DFT results

r²SCAN run on BaSrZn in I4mm, (103) surface, ending in half a plane of Sr over Zn finished: work function = 2.6 eV
r2SCAN+rVV10 run on C₃OY₈ (101̄7) surface in R3̄m, top layer 2 Y, then CO and 2 Y finished: work function = 3.6 eV